2H-SnS2 (P-3m1), Ni substituting for Sn, 1 in 9; r2SCAN+rVV10; energy of substitution 1.19 eV
tetragonal BiZrSc (I4/mmm), Ta-for-Zr substitution, 1 in 10; r2SCAN+rVV10; energy of substitution 0.92 eV
triclinic Al$_{3}$Ga$_{3}$PAs$_{5}$ (P1), S-for-As substitution (site 2 of 5), 1 in 10; LDA (remark: doubtful: it includes the strain energy of another functional's geometry); energy of substitution -0.23 eV
Ni2Ge (P-62m), As substituting for Ge (site 1 of 2), 1 in 9; PBEsol; energy of substitution 0.10 eV